First-principles data

solid Co(C19H29Si) (C19H29Si has SMILES CC1=C(C)C(C[Si]([c-]2cccc2)(C(C)C)C(C)C)=C1C), molecular crystal, space group P21/c, Z = 4 in the primitive cell / rev-vdW-DF2 / average Co–C bond length 2.013 Å / nearest C–H distance between neighboring molecules 2.66 Å / shortest intermolecular H···H distance 2.15 Å / shortest intermolecular C···C distance 3.55 Å
indium zinc oxide (amorphous, 5 In per 1 Zn), O atom (bonded to 3 In and 1 Zn at 2.00 to 2.33 Å), pristine, quenched model 6 / r²SCAN (remark: such values missed their lab check; a learned potential made the glass) / ¹⁷O quadrupole coupling constant (C_Q) 3.80 MHz / quadrupolar asymmetry 0.38